At the ωB97M-V/C-PCM//B3LYP-D4 level, the aqueous cleavage of the Si-N bond of Si(NH2)2(OH)-NHSiH3 (a cluster model of silicon nitride) by H3PO4 (no further explicit waters, etchant at 1 mol/L, associative path) (remark: this method missed its lab check) shows a ΔG(separated reactants → reactant complex) at 25 °C of -16.5 kJ mol⁻¹, a G(TS1) − G(separated reactants) for Si–O bond formation with H transfer at 25 °C of 5.4 kJ mol⁻¹, a free energy of intermediate 1 (adduct) at 25 °C with respect to the separated reactants of -55.3 kJ mol⁻¹, a G(INT2, adduct) − G(separated reactants) at 25 °C of -42.2 kJ mol⁻¹, a free energy of the third activated complex (H transfer) relative to the sum of the individual reactant free energies at 25 °C of -24.1 kJ mol⁻¹ and a free energy of adduct intermediate IM3 with respect to the isolated reactants at 25 °C of -41.0 kJ mol⁻¹.
At the PBE0-D3(BJ)/SMD//B3LYP-D4 level, the aqueous oxidation of the Si-Si bond of Si(SiH3)(OH)2-SiH3 (a cluster model of silicon) by HO2⁻ (no further explicit waters, etchant at 1 mol/L, multistep oxidation) (remark: this method missed its lab check; with so few waters the separated reactants lie too high, so the etchant seems too reactive) shows a ΔG(separated reactants → reactant complex) at 25 °C of -34.4 kJ mol⁻¹, a G(TS1) − G(separated reactants) for Si–O bond formation with H transfer at 25 °C of -0.2 kJ mol⁻¹, a Gibbs free energy change for forming the intermediate adduct from the separated reactants at 25 °C of -31.6 kJ mol⁻¹, a free energy of the second transition state (formation of the Si-O bond with cleavage of the Si-Si and O-O bonds) with respect to the isolated reactants at 25 °C of -28.5 kJ mol⁻¹ and a Gibbs free energy of the product complex relative to the separated reactants at 25 °C of -556.4 kJ mol⁻¹.
According to r2SCAN-D4/SMD//B3LYP-D4, the aqueous cleavage of the Hf-N bond of Hf(OH)3-NH2 (a cluster model of the oxidised surface of a nitride of Hf) by OH⁻ (3 further explicit waters, etchant at 1 mol/L, hydrolysis) (remark: this method missed its lab check; includes the metal's uptake of water; the metal may hold too few waters) has a ΔG(separated reactants → reactant complex) at 25 °C of -143.2 kJ mol⁻¹, a free energy barrier to Hf–N bond breaking measured from the isolated reactants at 25 °C of -100.1 kJ mol⁻¹ and a Gibbs free energy of the product complex relative to the separated reactants at 25 °C of -131.7 kJ mol⁻¹.
At the ωB97M-V/C-PCM//B3LYP-D4 level, the aqueous cleavage of the Ge-N bond of GeF3-NHGe(OH)3 (a cluster model of the oxidised surface of a nitride of Ge) by HCl (3 further explicit waters, etchant at 1 mol/L, its parts already together, associative path) (remark: this method missed its lab check) shows a ΔG(separated reactants → reactant complex) at 25 °C of 28.0 kJ mol⁻¹, a free energy of intermediate 1 (adduct) at 25 °C with respect to the separated reactants of -16.2 kJ mol⁻¹, a free energy of the hydrogen-transfer transition state TS2 with respect to the isolated reactants at 25 °C of -3.0 kJ mol⁻¹, a G(INT2, adduct) − G(separated reactants) at 25 °C of -19.8 kJ mol⁻¹, a relative Gibbs energy of the third transition state (Ge-O bond formation, 25 °C, separated reactants = 0) of -18.0 kJ mol⁻¹ and a free energy of adduct intermediate IM3 with respect to the isolated reactants at 25 °C of -70.5 kJ mol⁻¹.
According to LC-ωPBE-D3(BJ)/SMD//B3LYP-D4, the aqueous cleavage of the Si-N bond of Si(OSi(OH)3)(OH)2-NHSiH3 (a cluster model of nitride with silica on it) by two HF (3 more waters included explicitly, 1 mol dm⁻³ etchant with its components already associated, proceeds associatively) (remark: this method missed its lab check) has a ΔG(separated reactants → reactant complex) at 25 °C of 21.7 kJ mol⁻¹, a G(TS1) − G(separated reactants) for Si–F bond formation with H transfer at 25 °C of 35.0 kJ mol⁻¹, a Gibbs free energy change for forming the intermediate adduct from the separated reactants at 25 °C of -11.4 kJ mol⁻¹, a Gibbs free energy of TS2 (Si–N bond cleavage) relative to the separated reactants at 25 °C of -0.7 kJ mol⁻¹ and a Gibbs free energy of the product complex relative to the separated reactants at 25 °C of -47.2 kJ mol⁻¹.
At the r2SCAN-D4/SMD//B3LYP-D4 level, peroxyacetic acid/HF oxidation of the Ge-Ge bond in Ge(GeH₃)₃-GeH₃, a cluster model of germanium, in water (one-step oxidation mechanism, with 3 additional explicit waters, etchant as a preformed complex at 1 M) (remark: this method missed its lab check) shows a ΔG(separated reactants → reactant complex) at 25 °C of 20.6 kJ mol⁻¹, a ΔG‡ (separated-reactant reference), 2 Ge-O bonds form while Ge-Ge and O-O break, 25 °C of 98.8 kJ mol⁻¹ and a Gibbs free energy of the product complex relative to the separated reactants at 25 °C of -315.5 kJ mol⁻¹.
At the PBE0-D3(BJ)/SMD//B3LYP-D4 level, the reaction of H₃PO₄ with SiF₃–N(CH₃)₂ (model compound for SiCN) that cleaves the Si–N linkage in aqueous solution (3 added explicit waters, c(etchant) = 1 mol/L, along the associative path) (remark: this method missed its lab check) shows a ΔG(separated reactants → reactant complex) at 25 °C of 26.1 kJ mol⁻¹, a ΔG_TS1 vs. isolated reactants (Si–O bond making plus 4 H transfers, T = 25 °C) of 31.1 kJ mol⁻¹, a free energy of intermediate 1 (adduct) at 25 °C with respect to the separated reactants of -50.6 kJ mol⁻¹, a ΔG(separated reactants → transition state 2) for forming the Si–O bond at 25 °C of -19.5 kJ mol⁻¹, a G(INT2, adduct) − G(separated reactants) at 25 °C of -55.2 kJ mol⁻¹ and a free energy of adduct intermediate IM3 with respect to the isolated reactants at 25 °C of -52.4 kJ mol⁻¹.
At the ωB97M-V/C-PCM//B3LYP-D4 level, B–O bond scission via acidic hydrolysis with H₃O⁺(aq) in the B(OH)₂–OSi(OH)₃ cluster model of borosilicate glass (2 added explicit waters, c(etchant) = 1 mol/L, along the associative path) (remark: this method missed its lab check; probably too high, as the hydronium must stay beside the bond) shows a ΔG(separated reactants → reactant complex) at 25 °C of 20.1 kJ mol⁻¹, a G(TS1) − G(separated reactants) for B–O formation at 25 °C of 54.5 kJ mol⁻¹, a free energy of intermediate 1 (adduct) at 25 °C with respect to the separated reactants of 49.7 kJ mol⁻¹, a G(INT2, adduct) − G(separated reactants) at 25 °C of 59.6 kJ mol⁻¹, a ΔG(isolated reactants → TS3) at 25 °C with B-O bond breaking and H transfer in TS3 of 65.5 kJ mol⁻¹ and a Gibbs free energy of the product complex relative to the separated reactants at 25 °C of 34.5 kJ mol⁻¹.
According to r2SCAN-D4/SMD//B3LYP-D4, the aqueous cleavage of the Si-H bond of SiH2(NH2)-H (a cluster model of hydrogen-rich nitride or polysilazane) by F⁻ (3 further explicit waters, etchant at 1 mol/L, associative path) (remark: this method missed its lab check) has a ΔG(separated reactants → reactant complex) at 25 °C of 25.9 kJ mol⁻¹, a G(TS1) − G(separated reactants) for Si–F formation at 25 °C of 41.1 kJ mol⁻¹, a free energy of intermediate 1 (adduct) at 25 °C with respect to the separated reactants of 32.2 kJ mol⁻¹, a free energy of the hydrogen-transfer transition state TS2 with respect to the isolated reactants at 25 °C of 37.1 kJ mol⁻¹, a G(INT2, adduct) − G(separated reactants) at 25 °C of 23.7 kJ mol⁻¹ and a relative Gibbs energy of the third transition state (Si-O bond formation, 25 °C, separated reactants = 0) of 55.2 kJ mol⁻¹.
At the r2SCAN-D4/SMD//B3LYP-D4 level, F⁻ cleavage of the Si-O bond in Si(CH₂NH₂)(OH)₂-OSiH₃, a cluster model of a low-k film or silane monolayer, in aqueous solution (3 added explicit waters, c(etchant) = 1 mol/L, along the associative path) (remark: this method missed its lab check) shows a ΔG(separated reactants → reactant complex) at 25 °C of -3.5 kJ mol⁻¹, a G(TS1) − G(separated reactants) for Si–F formation at 25 °C of 27.0 kJ mol⁻¹, a Gibbs free energy change for forming the intermediate adduct from the separated reactants at 25 °C of 20.3 kJ mol⁻¹, a Gibbs free energy of TS2 (Si–O bond cleavage) relative to the separated reactants at 25 °C of 45.9 kJ mol⁻¹ and a Gibbs free energy of the product complex relative to the separated reactants at 25 °C of 6.4 kJ mol⁻¹.
According to ωB97M-V/C-PCM//B3LYP-D4, the aqueous Si(GeH₃)₃-OH + F⁻ reaction (Si–O cleavage, SiGe cluster model) (3 added explicit waters, c(etchant) = 1 mol/L, along the associative path) (remark: this method missed its lab check) has a ΔG(separated reactants → reactant complex) at 25 °C of 19.9 kJ mol⁻¹, a G(TS1) − G(separated reactants) for Si–F formation at 25 °C of 35.4 kJ mol⁻¹, a Gibbs free energy change for forming the intermediate adduct from the separated reactants at 25 °C of 18.7 kJ mol⁻¹, a G(TS2) − ΣG(isolated reactants) for Si–O bond breaking with 2 H transfers at 25 °C of 81.1 kJ mol⁻¹ and a Gibbs free energy of the product complex relative to the separated reactants at 25 °C of 80.7 kJ mol⁻¹.
According to LC-ωPBE-D3(BJ)/SMD//B3LYP-D4, the aqueous cleavage of the In-O bond of In(OH)2(H2O)-OGa(OH)2(H2O) (a cluster model of an oxide of In, Ga, Zn or Sn, such as IGZO or ITO) by F⁻ (3 further explicit waters, etchant at 1 mol/L, a path on which the metal first binds the new group) (remark: this method missed its lab check; includes the metal's uptake of water; the metal may hold too few waters; forms with a further bridge, which can be much lower, were left out) has a ΔG(separated reactants → reactant complex) at 25 °C of -23.1 kJ mol⁻¹, a G(TS1) − G(separated reactants) for In–F formation at 25 °C of 0.8 kJ mol⁻¹ and a Gibbs free energy of the product complex relative to the separated reactants at 25 °C of -19.6 kJ mol⁻¹.
At the LC-ωPBE-D3(BJ)/SMD//B3LYP-D4 level, the reaction of H₃PO₄ with AlCl₂(H₂O)–SbH₂ (model compound for AlSb) that cleaves the Al–Sb linkage in aqueous solution (3 additional explicit water molecules, 1 M etchant, pathway in which the metal first binds the incoming group) (remark: this method missed its lab check; includes the metal's uptake of water; the metal may hold too few waters) shows a ΔG(separated reactants → reactant complex) at 25 °C of 2.8 kJ mol⁻¹, a G(TS1) − G(separated reactants) for Al–O bond formation with H transfer at 25 °C of 21.2 kJ mol⁻¹, a ΔG(INT) relative to isolated reactants (bond unbroken, new metal-bound group other than H₂O, T = 25 °C) of -31.8 kJ mol⁻¹, a G(TS2) − ΣG(isolated reactants) for Al–Sb bond breaking with 2 H transfers at 25 °C of 0.6 kJ mol⁻¹ and a Gibbs free energy of the product complex relative to the separated reactants at 25 °C of -109.4 kJ mol⁻¹.
At the LC-ωPBE-D3(BJ)/SMD//B3LYP-D4 level, the aqueous cleavage of the Si-H bond of SiH(NH2)2-H (a cluster model of hydrogen-rich nitride or polysilazane) by OH⁻ (3 further explicit waters, etchant at 1 mol/L, associative path) (remark: this method missed its lab check) shows a ΔG(separated reactants → reactant complex) at 25 °C of 34.6 kJ mol⁻¹, a G(TS1) − G(separated reactants) for Si–O bond formation with H transfer at 25 °C of 62.2 kJ mol⁻¹, a free energy of intermediate 1 (adduct) at 25 °C with respect to the separated reactants of 30.2 kJ mol⁻¹, a Gibbs free energy of TS2 (Si–H bond cleavage) relative to the separated reactants at 25 °C of 59.2 kJ mol⁻¹, a second-intermediate free energy referenced to the free reactants (bond broken, entering group bonded to the centre, 25 °C) of 17.4 kJ mol⁻¹ and a free energy of the third activated complex (H transfer) relative to the sum of the individual reactant free energies at 25 °C of 28.8 kJ mol⁻¹.
According to PBE0-D3(BJ)/SMD//B3LYP-D4, the oxidation of the Si–Ge bond in the SiGe cluster model SiH₂(OH)-GeH₃ by ClO⁻ in water (3 additional explicit water molecules, 1 M etchant, single-step oxidation) (remark: this method missed its lab check) has a ΔG(separated reactants → reactant complex) at 25 °C of 13.7 kJ mol⁻¹, a Gibbs energy of the transition state relative to the separated reactants (Si-O forms, Ge-O forms, Si-Ge breaks and O-Cl breaks, 25 °C) of 37.9 kJ/mol and a Gibbs free energy of the product complex relative to the separated reactants at 25 °C of -408.3 kJ mol⁻¹.
According to PBE0-D3(BJ)/SMD//B3LYP-D4, the Si–O bond-breaking reaction of the OH⁻ anion with the aluminum silicate cluster SiF₃-OAl(OH)₂(H₂O) in water (3 added explicit waters, c(etchant) = 1 mol/L, along the associative path) (remark: this method missed its lab check; includes the metal's uptake of water; the metal may hold too few waters; forms with a further bridge, which can be much lower, were left out) has a ΔG(separated reactants → reactant complex) at 25 °C of -71.7 kJ mol⁻¹, a G(TS1) − G(separated reactants) for Si–O formation at 25 °C of -55.9 kJ mol⁻¹, a free energy of intermediate 1 (adduct) at 25 °C with respect to the separated reactants of -62.9 kJ mol⁻¹, a free energy of the second transition state (2 hydrogen transfers) with respect to the isolated reactants at 25 °C of -51.9 kJ mol⁻¹, a G(INT2, adduct) − G(separated reactants) at 25 °C of -70.2 kJ mol⁻¹ and a free energy of the third activated complex (H transfer) relative to the sum of the individual reactant free energies at 25 °C of -62.1 kJ mol⁻¹.
At the ωB97M-V/SMD//B3LYP-D4 level, the aqueous Al(OH)₂(H₂O)-AsH₂ + OH⁻ reaction (Al–As cleavage, AlAs cluster model) (microsolvated by 3 additional H2O, c(etchant) = 1 mol/L, bond hydrolysis) (remark: this method missed its lab check; includes the metal's uptake of water; the metal may hold too few waters) shows a ΔG(separated reactants → reactant complex) at 25 °C of -63.6 kJ mol⁻¹, a G(TS1) − G(separated reactants) for Al–As scission at 25 °C of -42.1 kJ mol⁻¹, a ΔG(INT) vs. separated reactants, bond cleaved and no new non-water ligand on the metal, 25 °C of -57.7 kJ mol⁻¹ and a Gibbs free energy of the product complex relative to the separated reactants at 25 °C of -133.1 kJ mol⁻¹.
At the LC-ωPBE-D3(BJ)/SMD//B3LYP-D4 level, the hydrolysis of the Si–H bond of SiH₂(OH)-H in water (associative pathway in pure water, 3 extra explicit H2O) (remark: this method missed its lab check) shows a ΔG(separated reactants → reactant complex) at 25 °C of 11.4 kJ mol⁻¹, a Gibbs free energy change for forming the intermediate adduct from the separated reactants at 25 °C of 90.7 kJ mol⁻¹, a ΔG‡ of TS2 (Si–H scission with H transfer, 25 °C) measured from the separated reactants of 108.6 kJ mol⁻¹ and a Gibbs free energy of the product complex relative to the separated reactants at 25 °C of -69.7 kJ mol⁻¹.
At the ωB97M-V/SMD//B3LYP-D4 level, the scission by HF(aq) with H₃PO₄(aq) of the Si–N bond in the Si(NHSiH₃)(OH)₂-NHSiH₃ cluster model of SiN_x (3 more waters included explicitly, 1 mol dm⁻³ etchant with its components already associated, proceeds associatively) (remark: this method missed its lab check) shows a ΔG(separated reactants → reactant complex) at 25 °C of 16.4 kJ mol⁻¹, a G(TS1) − G(separated reactants) for Si–F bond formation with H transfer at 25 °C of 38.5 kJ mol⁻¹, a Gibbs free energy change for forming the intermediate adduct from the separated reactants at 25 °C of -7.4 kJ mol⁻¹, a Gibbs free energy of TS2 (Si–N bond cleavage) relative to the separated reactants at 25 °C of -0.7 kJ mol⁻¹ and a Gibbs free energy of the product complex relative to the separated reactants at 25 °C of -50.6 kJ mol⁻¹.
According to PBE0-D3(BJ)/SMD//B3LYP-D4, Ge-F cleavage by HF₂⁻(aq) in Ge(OH)₃-F (3 added explicit waters, c(etchant) = 1 mol/L, along the associative path) (remark: this method missed its lab check) has a ΔG(separated reactants → reactant complex) at 25 °C of 1.9 kJ mol⁻¹, a G(TS1) − G(separated reactants) for Ge–F bond formation with H transfer at 25 °C of 18.0 kJ mol⁻¹, a Gibbs free energy change for forming the intermediate adduct from the separated reactants at 25 °C of -10.0 kJ mol⁻¹, a Gibbs free energy of TS2 (Ge–F bond cleavage with H transfer) relative to the separated reactants at 25 °C of 14.1 kJ mol⁻¹ and a Gibbs free energy of the product complex relative to the separated reactants at 25 °C of -10.3 kJ mol⁻¹.